r2SCAN+rVV10//rev-vdW-DF2 run on Si2H6 adsorbed on the Si-terminated TaSi2(10-12) surface (remark: the same calculation in rev-vdW-DF2 missed its lab check on binding energies; an adsorbate has partly split) finished: Gibbs free energy change on adsorption (harmonic) at 200 °C and 10 Pa = -0.29 eV, Gibbs free energy change on adsorption (harmonic) at 300 °C and 10 Pa = -0.02 eV, Gibbs free energy change on adsorption (harmonic) at 400 °C and 10 Pa = 0.25 eV